Compound & System & Functional & Remark & Result \\
\hline
amorphous HfO$_2$ surface with an OH density of 6.7 nm⁻² & reaction C5H7O2* + H* → Hacac at a full inhibitor layer of acetylacetone (enol) (bound by Hacac + OH* → C5H7O2* + H2O; 3.3 per nm²), 1.19 nm² surface unit cell & transition-state theory on r2SCAN+rVV10 & this method missed its lab check on layers' densities and losses; one patch of a glass that a learned potential made; the loss may only thin the layer & log10 of the net rate per site in s⁻¹, ignoring competing reactions (150 °C) -12.2; log10 of the net rate per site in s⁻¹, ignoring competing reactions (250 °C) -6.1; log10 of the net rate per site in s⁻¹, ignoring competing reactions (350 °C) -2.0; log10 of the net rate per site in s⁻¹, ignoring competing reactions (450 °C) 0.9 \\
a-InGaZnO$_4$ at a low density of 4.75 g/cm³ & O atom (bonded to 1 In, 1 Ga and 1 Zn; 2.38 Å from the defect) at an O vacancy holding one H (charge +1; as H on metal; the missing O was bonded to 1 In, 1 Ga and 2 Zn; nearest metals Zn at 1.7 Å, Zn at 1.9 Å, Ga at 2.2 Å, In at 2.5 Å and Zn at 3.1 Å) & HSE06 on r2SCAN geometries & such values missed their lab check; a learned potential made the glass & quadrupole coupling C_Q of ¹⁷O 4.48 MHz \\
α-cristobalite SiO2(101) with 4.9 Si-CH3 per nm² & C atom (in CO; bonded to O, and to C and Si of the surface) of reacted CO (turned into C2H3O (with CH3 from the slab, on Si)), coverage 0.61 per nm² & r2SCAN ΔSCF on r2SCAN+rVV10 geometries & not checked against measurements; other products may be lower & initial-state part of the C 1s shift (relative to C bonded to O in gaseous CO) -1.02 eV \\
clean molybdenum (110) surface & reaction MeSH → SMe* + H* (by S-H scission; MeSH = methanethiol), 10 Pa gas pressure, 1.12 nm² cell & transition-state theory on optB88-vdW//r2SCAN+rVV10 & r2SCAN+rVV10 missed its lab check on sticking probabilities; with estimated vibrations & log10 of the rate constant of the reaction from the adsorbed state in s⁻¹ (250 °C) 11.7 \\
otherwise H-covered Si(001)-2×1 & band of the Si-Si stretch of SiH3 bonded to Si (mixed with the motion of the slab's own bonds; 2 modes per cell) at the reacting site after the step Si2H6(g) → SiH3* + SiH3* (at the two atoms of one dimer (bare Si and bare Si)), 2.4 nm² cell & rev-vdW-DF2 & the product may have lower forms & mean length of the stretching bonds 2.346 Å \\
the reaction Ru(Me-amd)(CO)* → Ru(Me-amd)* + CO* on Ru(0001) & Me-amd: N,N'-dimethylacetamidinate & harmonic transition-state theory on RPBE//rev-vdW-DF2 & close to its periodic image, so may depend on the cell's size & log10 of the forward rate constant in s⁻¹ (200 °C) 8.8; log10 of the forward rate constant in s⁻¹ (300 °C) 9.5; log10 of the forward rate constant in s⁻¹ (400 °C) 10.0; log10 of the backward rate constant in s⁻¹ (300 °C, per site at unit coverages) 11.4 \\